Computed values

Within RPBE, Ni at a Σ = 5 (001) twist boundary in fcc Cu (one solute atom per 0.64 nm²) (remark: the same calculation in r2SCAN missed its lab check) is found to have an E_seg at the most favorable segregation site, relative to a substitutional site in bulk Cu (negative if bound) of 0.01 eV.